Computed values

[HSE06] strontium palladium silicide SrPd4Si (Pmma, #51), point defect Ba_Sr, 1 of 4 replaced: density of states within about 0.4 eV of the Fermi energy = 0.249 states/eV per atom